Co3Ni2ZnSi9 (C2/c), far pair; BEEF-vdW; density of states within about 0.4 eV of the Fermi energy 0.320 states/eV per atom